Q: What does HSE06 give for a near-interface oxygen vacancy in the Al2O3/As-terminated In0.5Ga0.5As(001) stack (interface 1 (upper In0.5Ga0.5As(001), As-terminated, against Al2O3) + 5.2 Å into a-Al2O3, site with 3 bonded Al) (remark: one site in one model; one charge is only metastable; the glass itself may hold the carrier; not converged with the cell's size; a lower structure may be missing; this method missed its lab check)?
A: The defect transition level (+2/+1) above EV of In0.5Ga0.5As is 1.03 eV, the trap depth below the In0.5Ga0.5As conduction band edge, +2/+1 transition is -0.51 eV, the defect level (+2/+1) above EV of a-Al2O3 is 4.89 eV, the conduction band minimum of amorphous Al2O3 minus the (+2/+1) charge transition level is 0.54 eV, the defect transition level (+2/0) above EV of In0.5Ga0.5As is 0.92 eV and the trap depth below the In0.5Ga0.5As conduction band edge, +2/0 transition is -0.40 eV.